Computed values

DFT (LDA) predicts that Ir$_4$Co$_4$RhTi$_3$ (space group P2/m) has an electronic density of states near the Fermi level (within about 0.4 eV) of 1.156 states/eV per atom, a spin polarization near the Fermi level of -8.34 % and a maximum site-projected spin moment of 0.304 μB.
DFT (r2SCAN) predicts that Zr7TiN8 (space group P4/mmm) has an electronic density of states near the Fermi level (within about 0.4 eV) of 0.337 states/eV per atom.
HISS gives Ta replacing Nb in Nb$_2$ZrK$_3$O$_9$ (space group P$\bar{3}$m1) (1 out of 6) an electronic density of states near the Fermi level (within about 0.4 eV) of 0.326 states/eV per atom.
DFT-PBEsol predicts that Li substituting for Co in Co2FeSi (space group Fm-3m) (1 in 16) has an electronic density of states near the Fermi level (within about 0.4 eV) of 1.023 states/eV per atom, a spin polarization near the Fermi level of -63.75 %, a cell spin magnetic moment of 40.5 μB and a maximum site-projected spin moment of 2.720 μB.
DFT-PBEsol gives Ga$_5$Zn$_2$Ti$_5$ (space group C2/m) an electronic density of states near the Fermi level (within about 0.4 eV) of 0.612 states/eV per atom, a G$_{Hill}$ of 75.92 GPa, an E$_{Hill}$ of 188.8 GPa and a polycrystalline Poisson's ratio ν (Hill average) of 0.244.
DFT (r2SCAN) predicts that neutral O at an interstitial site in VMo$_3$S$_6$Se$_2$ (space group P3m1) (36 atoms per supercell) (remark: doubtful: the cells may differ in a second way, such as a distortion that only some of them made, so their differences needn't come from the stated change) has an electronic density of states near the Fermi level (within about 0.4 eV) of 0.130 states/eV per atom, a spin polarization near the Fermi level of -41.58 %, a cell spin magnetic moment of 2.797 μB and a maximum site-projected spin moment of 0.862 μB.
MS-PBEl predicts that ReMo$_3$S$_5$Se$_3$ (space group Cm) has an electronic density of states near the Fermi level (within about 0.4 eV) of 0.254 states/eV per atom.
DFT (r2SCAN) gives W substituting for Ti in TiTaNb (space group P3m1) (1 in 9) an electronic density of states near the Fermi level (within about 0.4 eV) of 1.354 states/eV per atom.
r2SCAN+rVV10 predicts that the neutral Ni vacancy (next to 2 Co, 3 Ni and 6 Si) in Ni$_3$Co$_3$Si$_4$ (space group Pmm2) (30 atoms per supercell) has an electronic density of states near the Fermi level (within about 0.4 eV) of 0.559 states/eV per atom, a spin polarization near the Fermi level of -16.57 %, a cell spin magnetic moment of 7.819 μB and a maximum site-projected spin moment of 1.345 μB.
HSE03 gives In replacing Al in C11b AlCr$_2$ (1 out of 9) (remark: doubtful: the average over energy may be far from the value at the Fermi level itself, and can even change the other way) an electronic density of states near the Fermi level (within about 0.4 eV) of 0.514 states/eV per atom.
optB88-vdW predicts that Mo replacing W in Co$_2$FeW (space group P4/mmm) (1 out of 8) has an electronic density of states near the Fermi level (within about 0.4 eV) of 0.974 states/eV per atom.
SOGGA gives CuPtBa (space group P$\bar{6}$m2) an electronic density of states near the Fermi level (within about 0.4 eV) of 0.439 states/eV per atom.